Calculated properties

Task: estimate the DFT (r2SCAN) result for scandium oxysulphide (C2/c) (remark: without LO-TO splitting).
Answer: highest-frequency Γ mode without LO–TO splitting 612 cm-1

Q: What does DFT-PBEsol give for Pt8NiAg (P2/m)?
A: The crystal density is 19.43 g/cm³, the mean nearest-neighbour distance is 2.705 Å, the cell parameter a is 4.754 Å, the unit-cell parameter b is 2.739 Å, the lattice constant c is 11.44 Å and the lattice angle β of the conventional cell is 97.47 deg.